Simulation summary

We ran PBEsol on tetragonal N4Zr5 (space group I4/m, tetragonal) and found that its heat of formation is -1.8 eV per atom. We ran PBEsol+SOC on rhombohedral Fe3NiS6 (space group R-3, rhombohedral) and found that its density of states within about 0.2 eV of the Fermi energy is 0.963 states/eV per atom, its largest atomic spin magnetic moment is 1.031 Bohr magnetons and its largest absolute orbital contribution to an atom's magnetic moment is 0.101 Bohr magnetons.